Computed values

## K<sub>3</sub>AuSi<sub>4</sub> (Pmmn)
DFT-PBEsol results
direction-averaged hole mass m<sub>h</sub> (harmonic mean): 0.469 m₀

## BN (boron nitride) (P-6m2), C atom occupying a N lattice site (site 1 of 2), 4.17% C
mBJ results
net μ<sub>spin</sub> per cell: 1 Bohr magnetons
largest atomic spin magnetic moment: 0.343 Bohr magnetons

## Cs<sub>3</sub>CuO (P6<sub>3</sub>/mmc)
SevenNet-l3i5 (machine-learned potential) results
ΔH<sub>f</sub>: -0.4 eV/atom

## zinc-blende GaN (F-43m)
PBE0@PBE results
calculated minimum direct band gap: 3.869 eV
experiment: band gap = 3.3 eV (zincblende, 0 K)